r2SCAN+SOC gives a neutral C interstitial in Ag9Al2Sn (P4/mmm) (24-atom cell) a D(E) averaged from about 0.4 eV below to about 0.4 eV above EF of 0.275 states/eV per atom.